DFT results

According to DFT (LDA), a (100)-oriented Sr2MnO3Cl surface (No. 129) (slab thickness = 5.8 Å) (remark: doubtful: it includes the strain energy of another functional's geometry) has a γ_surf of 1.18 J/m^2. At the DFT-PBEsol level, the (001) surface of Ti4In2C (I41/amd) (12.7 Å film) shows a γ_surf of 1.28 J/m^2. According to DFT-HSE06, a (100)-oriented CaNi2SiAs surface (No. 107) (slab thickness = 6.0 Å) (remark: doubtful: it includes the strain energy of another functional's geometry) has a γ_surf of 1.22 J/m^2. According to r2SCAN+D3(BJ), the (11-20) surface of Mg2PbS3 (P-3m1) (5.7 Å film) (remark: doubtful: it includes the strain energy of another functional's geometry) has a γ_surf of 0.99 J/m^2.